Simulation summary

- Ba2RhP in Amm2: r²SCAN+rVV10 D(EF) 0.20 per eV per atom